Simulation summary

r²SCAN with HSE06's shift run on Zr₁₉.₂La₁₇O₆₃.₈ glass (remark: a learned potential made the glass) finished: calculated E_Tauc = 5.29 eV, index of refraction at 633 nm = 2.097
r²SCAN with HSE06's shift run on amorphous Hf62Ta38 oxide (remark: a learned potential made the glass) finished: calculated E_Tauc = 4.84 eV, index of refraction at 633 nm = 2.119
r²SCAN with HSE06's shift run on Si–Ca–Y–O–N glass (27.5 at.% Si, 6.5 at.% Ca, 4.2 at.% Y, 49.4 at.% O and 12.3 at.% N) (remark: a learned potential made the glass) finished: calculated E_Tauc = 5.44 eV, index of refraction at 633 nm = 1.716
r²SCAN with HSE06's shift run on Zr₂₈.₁Al₃Ta₂.₃O₆₆.₆ glass (remark: a learned potential made the glass) finished: calculated E_Tauc = 5.05 eV, index of refraction at 633 nm = 2.153
r²SCAN with HSE06's shift run on Si₂₇Al₇.₆O₆₅.₄ glass (remark: a learned potential made the glass) finished: calculated E_Tauc = 6.90 eV, index of refraction at 633 nm = 1.499
r²SCAN with HSE06's shift run on GeTeSe glass (atomic ratio Ge:Te:Se = 24:37:39) (remark: a learned potential made the glass; this method failed a lab check: Tauc gap, between like materials) finished: calculated E_Tauc = 1.07 eV
r²SCAN with HSE06's shift run on Nb₈.₁Ge₄.₂Al₁.₆Te₁₈.₄O₆₇.₇ glass (remark: a learned potential made the glass) finished: calculated E_Tauc = 3.73 eV, index of refraction at 633 nm = 2.101
r²SCAN with HSE06's shift run on Ta₂₀.₁Hf₉.₉O₇₀ glass (remark: a learned potential made the glass) finished: calculated E_Tauc = 4.71 eV, index of refraction at 633 nm = 2.074